Simulation summary

We ran LAK on r2SCAN geometries on an O atom (bonded to 2 In and 1 Ga at 1.85 to 2.13 Å) in amorphous InGaZnO4 (cooled at 3 K/ps) (defect-free, quenched sample 2) (remark: such values missed their lab check; a learned potential made the glass) and found that its quadrupole coupling C_Q of ¹⁷O is 5.55 MHz. When the oxidation of the Ge–Si bond in the SiGe cluster model GeH(SiH₃)F-SiH₃ by H₂O₂ in aqueous solution (3 further explicit waters, etchant at 1 mol/L, multistep oxidation) is calculated with ωB97M-V/C-PCM//B3LYP-D4 (remark: this method missed its lab check; no saddle was found, so a constrained structure stands in for it), the Gibbs energy of the second transition state relative to the separated reactants (Ge-Si breaks, 25 °C) is 97.2 kJ/mol. We ran PBEsol on r2SCAN geometries on interstitially incorporated W in amorphous Ta₂N (relaxed from the largest voids, mean over sites) (remark: not checked against measurements; a learned potential made the glass; the glass settled further at some sites) and found that its solution energy (against bulk W) is 0.34 eV. We ran optB88-vdW//rev-vdW-DF2 on the cyclo[CCCH₂CCCHCHCH](a) → CH₂CCCHCHCHCC(a) step on an IrAl(110) slab with mixed Al–Ir termination (remark: not checked against measurements) and found that its reaction energy (each species adsorbed separately) is 0.14 eV. We ran RPBE//rev-vdW-DF2 on cyclo[C(C(C)(CH3))CCC(CH)CHCH] adsorbed on Ru(0001) (remark: the same calculation in rev-vdW-DF2 missed its lab check) and found that its formation energy (against CH4(g) and H2(g)) is 13.22 eV. We ran optB88-vdW//rev-vdW-DF2 on the elementary step CCCC* → CCC* + C* on CoSi(100) with mixed Co/Si termination (remark: not checked against measurements; the surface itself rearranges) and found that its reaction energy (each species adsorbed separately) is 0.42 eV. When the reaction F(g) → F(surface) on initially bare Al(110), after adsorbing 1.1 F per nm² (0.90 nm² cell) is calculated with r2SCAN+rVV10 (remark: this method missed its lab check), the mean reaction energy (from zero up to this coverage) is -5.42 eV. We ran HSE06 on Co₆MgGe₆ (P6/mmm) (r2SCAN structure) and found that its ballistic conductance per area (across the (0001) plane) is 0.732 ×10¹⁵ S/m², its ballistic conductance per area (across the (10-10) plane) is 0.206 ×10¹⁵ S/m², its ballistic conductance per area (across the (11-20) plane) is 0.206 ×10¹⁵ S/m² and its ballistic conductance per area (across the (10-11) plane) is 0.424 ×10¹⁵ S/m². We ran rev-vdW-DF2//r2SCAN+rVV10 on the reaction O-H* + SiMe2(NMe2)2 → O-SiMe2(NMe2)* + HNMe2 (first ligand exchange) on α-cristobalite SiO₂(101) with 4.9 single Si-OH groups per nm² (1.63 nm² cell) (remark: not checked against measurements) and found that its adsorption energy before reaction (negative if bound) is -0.91 eV, its reaction energy (from the separated reactants to the separated products) is -0.90 eV and its reaction energy (from the separated reactants to the separated products, at the best site found) is -1.26 eV. We ran r2SCAN+rVV10//rev-vdW-DF2 on the surface reaction HCOOH_ads → HCOO_ads + H_ads on Rh(111) with 9.9 × 10¹⁴ cm⁻² of preadsorbed CO (1.01 nm² cell) (remark: the same calculation in rev-vdW-DF2 missed its lab check on clean surfaces' barriers; the barrier may be too high, as the path starts above the reactants' lowest state; any barrier to entering the layer is left out; the slab's lower magnetic state isn't used) and found that its energy of the transition state relative to the gas-phase reactant is -0.16 eV. When shear displacement of 1/2[11̄0] across the (111) slip plane in BP (F4̄3m) (in the shuffle set) is calculated with HSE06 on r2SCAN geometries (remark: not checked against measurements), the unstable stacking fault energy (relaxed only along the normal) is 3944 mJ/m². When the reaction MoOCl4 → MoOCl3* + Cl* on bare W(110) (1.13 nm² cell, gas at 10 Pa) is calculated with transition-state theory on r2SCAN+rVV10 (remark: this method missed its lab check on sticking probabilities; an upper limit; no saddle was found), the log10 of the net rate per site in s⁻¹, ignoring competing reactions (150 °C) is 4.2, the log10 of the net rate per site in s⁻¹, ignoring competing reactions (250 °C) is 4.2, the log10 of the net rate per site in s⁻¹, ignoring competing reactions (350 °C) is 4.1 and the log10 of the net rate per site in s⁻¹, ignoring competing reactions (450 °C) is 4.1.